With PET-OMAD-S (machine-learned potential), we obtain for orthorhombic ordered Ta0.5Nb0.5N [Amm2, #38] (ordered Amm2 structure with 42% unlike-atom pairs) an energy relative to the Amm2 order with 58% unlike pairs of 0.098 meV/atom.